crystal	system	theory	remark	result
F-43m GaAs host with silicon incorporated at 3.7% of the arsenic lattice positions (8.1×10²⁰ cm⁻³)	periodic dopants in charge state q = 0, undoped lattice parameters from r2SCAN, w/o SOC	HSE06 on r²SCAN geometries	not checked against measurements	impurity potential seen by holes 0.34 eV from E$_V$ at a crystal momentum transfer of 0.64 Å⁻¹ (rms matrix element × V$_{cell}$) 48 eV Å³
isolated neutral Se–Rh atom pair	lowest-lying electronic state obtained	scalar-relativistic r²SCAN	-	energy gap between the two lowest electronic configurations found at 0.3 Å 0.77 eV; energy gap between the two lowest electronic configurations found at 0.5 Å 0.43 eV; energy gap between the two lowest electronic configurations found at 0.8 Å 0.38 eV; energy gap between the two lowest electronic configurations found at 0.9 Å 0.49 eV; energy gap between the two lowest electronic configurations found at 1 Å 0.22 eV; energy gap between the two lowest electronic configurations found at 1.1 Å 0.98 eV
Si-I	Sc substitutional, charge 0, spin 1/2, about Cs symmetry, nucleus: Si with 4 Si at 2.35 to 2.36 Å, 7.19 Å from the atom with the most spin	HSE06	sensitive to the k-mesh; the isotropic part lacks core polarization	isotropic HFCC of ²⁹Si -3.90 MHz; b(²⁹Si) (A∥ = a + 2b) -1.17 MHz
gaseous GeH3(OiPr)	name: isopropoxygermane	ωB97X-D3(BJ)	-	Hirshfeld charge on Ge 0.37 e; q$_{min}$ (Hirshfeld, one terminal H on central Ge) -0.07 e; highest Hirshfeld atomic charge of a terminal hydrogen bound to the central germanium -0.06 e; Hirshfeld charge on the isopropoxide ligand -0.18 e
bare W(110) slab	reaction MoCl5 → MoCl4* + Cl* at a full inhibitor layer of 1-hexyne (bound by BuCCH → C6H9* + ½ H2; 5.4 per nm²), 1.48 nm² periodic slab model	r²SCAN+rVV10	not checked against measurements; an unconfirmed saddle; the adsorbed precursor is ionized, so this holds only at about one per cell; the top may be a constrained point on the way into the layer	transition-state energy relative to the adsorbed state 1.59 eV
InGaZnO$_4$ with an amorphous structure	O atom (bonded to 1 In and 2 Ga; to 1 In, 2 Ga and 1 Zn without the defect; 2.49 Å from the defect) at an O vacancy (charge 0; the missing O was bonded to 2 In, 1 Ga and 1 Zn; nearest metals In at 2.0 Å, In at 2.1 Å, Ga at 2.4 Å, Zn at 2.4 Å and In at 3.2 Å)	r2SCAN	such values missed their lab check; a learned potential made the glass	¹⁷O quadrupole coupling constant (C_Q) 4.24 MHz; electric field gradient asymmetry parameter 0.55
bond scission in cyclo[C(CH(CH$_3$)$_2$)CH(O)CHC(CH$_3$)CHCH]* that forms cyclo[C(CH(CH$_3$)$_2$)CH(O)CHC(CH$_2$)CHCH]* and an adatom of H on Ru(0001)	-	RPBE//rev-vdW-DF2	-	forward barrier E$_a$,fwd, referenced to the adsorbed reactant 0.24 eV
sapphire (Al$_2$O$_3$)	Ru at the Al position, charge state -1, free-carrier scattering neglected, defect concentration 1 × 10²⁰ cm⁻³, directionally averaged	PBEsol (partly with r²SCAN force constants) + T-matrix and Boltzmann transport	the same calculation in r2SCAN missed its lab check on dopants that give free carriers	lattice thermal conductivity κ$_L$ at room temperature in the mass-only approximation for defect scattering 29.1 W m-1 K-1
interstitial hydrogen in amorphous indium gallium zinc oxide (In:Ga:Zn = 3:1:1)	mean across sites	r²SCAN + transition-state theory	a learned potential made the glass; not checked against measurements; in r2SCAN it would probably ionise first at some sites	log10 hopping rate [s⁻¹], easiest (lowest-E$_a$) H hop among metals, charge -1, 100 °C 3.4; log10 hopping rate [s⁻¹], easiest (lowest-E$_a$) H hop among metals, charge -1, 250 °C 6.0; log10 hopping rate [s⁻¹], easiest (lowest-E$_a$) H hop among metals, charge -1, 400 °C 7.6
hexagonal Laves phase LaOs$_2$	structure optimized with r2SCAN	HSE06	-	ρλ along the a axis at constant λ 12.5 ×10⁻¹⁶ Ω m²; ρ₀λ product along c (constant mean free path approximation) 17.2 ×10⁻¹⁶ Ω m²; resistivity × mean free path (constant MFP, based on direction-averaged conductivity) 13.8 ×10⁻¹⁶ Ω m²
C2H5 adsorbed on α-cristobalite SiO2(101) with 4.9 single silanols per nm²	coverage 0.61 per nm², intact	ωB97M-V//r²SCAN+rVV10	the same calculation in r2SCAN+rVV10 missed its lab check	adsorption energy, defined as E(adsorbate/surface) − E(surface) − E(free adsorbate) -0.36 eV
baddeleyite-type HfO$_2$	Pd interstitial defect	r2SCAN	this charge state isn't settled	nearest-neighbour Pd–O distance, charge state +3 1.99 Å
amorphous In-Al-Zn oxide (In:Al:Zn = 1:1:1)	-	r2SCAN	a learned potential made the glass; not checked against measurements	fraction of 4-fold coordinated Al atoms 78 %; fraction of 5-fold coordinated Al atoms 20 %; fraction of 6-fold coordinated Al atoms 2 %
Ga vacancy with added H near the interface of amorphous SiO2 on amorphous InGaZnO4 (model 2)	2.4 angstroms inside the InGaZnO$_4$ (amorphous) from interface 1	HSE06	one site in one model; the defect moves or rebonds away from this site	net spin moment, q = 0 0.00 Bohr magnetons; nearest-neighbor distance of the H atom, to O, charge state 0 0.989 Å; IAO partial charge on H (charge state 0) 0.38 e
the gas-phase protolysis SiH(CH3)3 + CH3OH → SiH(CH3)2(OCH3) + CH4	-	ωB97X-D3(BJ)	-	ΔS‡(298 K, 1 bar) relative to separated reactants on the singlet surface -154.2 J/(mol K); change in zero-point energy on going from the free reactants to the singlet transition state -4.2 kJ/mol
fcc Rh Σ3(111)[1-10] symmetric tilt GB (coherent twin) with H solute	interstitial solute, N/A = 1.33 nm⁻²	LAK + Landauer transport	the same calculation in r2SCAN missed its lab check on pure metals' clean boundaries; the solute hardly binds there; the solute's site lies off the boundary plane; may not be converged	solute-induced increase in specific grain boundary resistance 0.0045 fΩ m²; resistance-area product 0.0717 fΩ m²; mean electron reflectivity 13.8 %; area-normalised Landauer conductance, G/A 1.929 ×10¹⁵ S/m²
first-layer C_Si antisite with one dangling bond and three C nearest neighbors close to the SiO$_2$ interface on the polar surfaces of 4H-SiC (model 4)	0.9 Å into the 4H-SiC from interface 1, the Si face, (0001), of 4H-SiC against SiO2, total charge 0, reaction: C• + HCl → C-Cl + H	HSE06 + transition-state theory with a kT/h prefactor	one path at one site in one model; not checked against measurements	log10(k$_f$/s⁻¹) with zero-point energy correction at 125 °C -2.9; log10(k$_f$/s⁻¹) with zero-point energy correction at 400 °C 3.8; decadic logarithm of the ZPVE-corrected rate constant of the reverse reaction in s⁻¹ at 125 °C 9.8; decadic logarithm of the ZPVE-corrected rate constant of the reverse reaction in s⁻¹ at 400 °C 11.3
a free-standing (101) film of 6 cation layers cut from rutile (P42/mnm) TiO2	2×1 cell, with 5 H2O taken up on each face per 50 Å² cell	r²SCAN+rVV10	not checked against measurements; some molecules are loosely bound and turn easily; sensitive to the arrangement of H	mean d(cation–OH) for OH bonded to 2 cations on the face with higher E$_{vac}$ 2.02 Å; mean Bader charge on OH coordinated to 2 cations on the higher-vacuum-level side -0.63 e; mean Bader charge of H2O bound to no cations (at the face with the higher vacuum level) 0.01 e; average bond length of H$_2$O bonded to 1 cation on the surface with the higher vacuum level 2.15 Å; mean QTAIM charge of H$_2$O bonded to 1 cation at the surface with the higher vacuum energy level 0.02 e
gas-phase reaction SnH3(OEt) → SnH3(OH) + C2H4	-	ωB97M(2)//PBE0-D3(BJ)	not checked against measurements	enthalpy change of the reaction at 298 K 56.6 kJ/mol
a-Si$_3$N$_4$ slab terminated by NH$_2$ (4.3 nm⁻²) and NH (4.3 nm⁻²)	1,3-dimethylimidazol-2-ylidene adsorbed, 1.16 nm² surface unit cell, gas-phase pressure of 10 Pa	transition-state theory on r²SCAN+rVV10	not checked against measurements; one patch of a glass that a learned potential made; the slab has a lower form	log10 θ$_{mol}$,eq (fractional, non-reactive) at 250 °C -3.9
monoclinic (P21/c) HfO2 with La on 3.12% of the cation sites and Nb on 3.12% of the cation sites	stress-free, one quasi-random Hf30LaNbO64 cell	r²SCAN+rVV10	not checked against measurements	bulk modulus K (VRH) 177 GPa; shear modulus (Voigt–Reuss–Hill average) 100 GPa
commensurately strained Al$_{0.25}$Ga$_{0.75}$N on (0001) GaN	Al atom (bonded to 4 N at 1.89 to 1.90 Å; 6.1 Å into the Al0.25Ga0.75N from the interface at the N face (000-1) of GaN) in a stack	r²SCAN ΔSCF on HSE06 geometries	atoms' shifts narrowly missed their lab check; one small model of the interface; the alloy is an ordered stand-in; the frozen core made Al's shifts 12% off in test molecules	core-level shift (CLS) of Al 2p from its mean binding energy at interior sites of the Al$_{0.25}$Ga$_{0.75}$N -0.01 eV
silicon substituting for aluminum at the Σ7 (321)[-111] symmetric tilt grain boundary in CsCl-type NiAl	substitutional at an Al site 2.1 Å from the GB plane, one solute per 0.92 nm²	r2SCAN	not checked against measurements	energy of the segregated solute minus that of the solute on a substitutional site in bulk NiAl -0.16 eV
Ta-substituted 2H-MoSe$_2$ (P63/mmc, 4.17% of Mo replaced, N_Ta = 6.7×10²⁰ cm⁻³)	periodically doped bulk layered solid, neutral dopants, cell held at the pristine r2SCAN+rVV10 size and shape, no spin-orbit interaction	HSE06 on r²SCAN+rVV10 geometries	not checked against measurements	number of free holes per dopant atom 1; calculated E$_C$ − E$_V$ of the undoped host 1.388 eV
gas-phase reaction Zr(tBu)(NMe2)3 → ZrH(NMe2)3 + Me2C=CH2	-	transition-state theory on ωB97M(2)//PBE0-D3(BJ)	not checked against measurements	log10 k$_{uni}$ (s⁻¹) in the high-pressure limit at 200 °C -1.6; log10 k$_{uni}$ (s⁻¹) in the high-pressure limit at 300 °C 1.0; log10 k$_{uni}$ (s⁻¹) in the high-pressure limit at 400 °C 2.8
the reaction Mo(NH)* → Mo* + NH* on Mo/N-terminated β-Mo2N(001)	-	harmonic transition-state theory on optB88-vdW//rev-vdW-DF2	the same calculation in rev-vdW-DF2 missed its lab check on barriers; the program warned about an electronic state; the saddle has no imaginary mode on a rigid slab; the barrier may be too low, as DFT didn't follow the whole path	log10 of the forward rate constant in s⁻¹ at 200 °C 2.6; log10 of the forward rate constant in s⁻¹ at 300 °C 4.2; log10 of the forward rate constant in s⁻¹ at 400 °C 5.4
4H-polytype SiC(0001) otherwise covered by H	reaction SiCl3CH3(g) → SiCl2CH3* + Cl* (dissociative adsorption) at two neighbouring top atoms (bare Si and bare Si), 0.98 nm² simulation cell	r²SCAN+rVV10	-	TS distance between the two Si atoms that become bonded 3.71 Å; TS distance between the Cl and Si atoms that become bonded 2.41 Å; transition-state interatomic distance of the Si–Cl bond broken in the reaction 2.17 Å; lower bound on the TS imaginary frequency 52 1/cm
amorphous InZnO_x (In/Zn = 1/1)	Zn atom (bonded to 4 O; 3.32 Å from the defect) at an O vacancy (charge 0; the missing O was bonded to 3 In; nearest metals In at 1.8 Å, In at 1.9 Å, In at 2.7 Å, Zn at 3.0 Å and Zn at 3.3 Å)	r2SCAN	such values missed their lab check; a learned potential made the glass	C_Q (e²qQ/h) of ⁶⁷Zn 17.0 MHz; electric field gradient asymmetry parameter 0.84
Al(CH$_3$)$_2$_ads + MoO$_2$I$_2$_ads → Al(CH$_3$)$_2$I_ads + MoO$_2$I_ads over Mo(321)	-	optB88-vdW//rev-vdW-DF2	the same calculation in rev-vdW-DF2 missed its lab check; the barrier may be too low, as DFT didn't follow the whole path; only an estimate, as no saddle converged; the top lies below the separated reactants or products	E$_a$ relative to separately adsorbed reactants 0.14 eV
reaction of adsorbed Si$_2$H$_6$ with adsorbed Cl to form adsorbed SiH$_3$SiH$_2$ and adsorbed HCl on the Si-terminated (112) surface of WSi$_2$ in the tetragonal structure	-	rev-vdW-DF2	this method missed its lab check; a lower path, on which other bonds change too, may exist	E$_a$ relative to separately adsorbed reactants 1.40 eV
bare Cu(111) slab	hydridodimethylaluminium adsorbed, 0.88 nm² periodic slab model	optB88-vdW//r²SCAN+rVV10	not checked against measurements	molecular ΔE$_{ads}$ (negative for binding) -1.37 eV
ScF$_3$(100) slab at its fivefold-coordinated site	reaction Sc* + 3 F* + 3 HBr(g) → Sc vacancy + ScBr3(g) + 3 HF(g) at a top Sc atom (originally bonded to 5 F), in-plane supercell area: 1.62 nm2	RPBE//r²SCAN+rVV10	r2SCAN+rVV10 missed its lab check on which materials etch; the vacancy's form may be peculiar to r2SCAN+rVV10	net reaction energy per atom removed 5.08 eV